{"compound": "La2(C4O4)(SO4)2·4H2O", "space_group": "P21/c", "method": "r2SCAN+rVV10", "m_e* at 23° from the (100) plane normal [m₀]": 9.2, "electron mass parallel to the b-axis [m₀]": 10}
{"compound": "InMnFrF6", "space_group": "Imma", "method": "r2SCAN+U", "electron mass parallel to the b-axis [m₀]": 0.53, "electron effective mass along the a axis [m₀]": 0.54, "electron effective mass along the c axis [m₀]": 0.57}